## bare Rh(111), surface Rh atom (bonded to 9 Rh, and to Nb of the adsorbate; 0.1 Å below the adsorbate-free surface's top heavy atom) beside intact adsorbed NbCl5, coverage 1.01 per nm²
RPBE ΔSCF on r2SCAN+rVV10 geometries results
remark: its lab check passed, but had no case like this; at best metastable, as a reacted form is lower
Rh 3d5/2 binding energy (referenced to the Fermi level, calibrated to one measured line): 307.05 eV
ΔEB(Rh 3d5/2) relative to the substrate line: -0.17 eV